Simulation summary

- Ti5Al2C3 MAX phase, -3% (0001) biaxial strain: GGA-PBE N(E) within ~0.2 eV of EF 0.366 states/eV per atom, E_strained − E_unstrained 29.50 meV/atom, average in-plane normal stress (+ tensile, − compressive) -12.36 GPa
- WSSe, freestanding sheet, biaxially strained in plane by -1.6%: GGA-PBEsol mean NN distance 2.434 Å, vertical height h between the lowest and highest atoms 3.283 Å, shortest S nearest-neighbour distance 2.395 Å, maximum first-shell bond length around sulfur 2.395 Å
- HfS2 (Pa-3): revPBE (remark: doubtful: it includes the strain energy of another functional's geometry) energy relative to the 1T phase 282.1 meV/atom
- ordered Sn0.5Ge0.5Si2N4 (Pm, no. 6), -1.5% (001) biaxial strain: PET-MAD-S 1.6 (machine-learned potential) average volume per atom 11.5 Å3/atom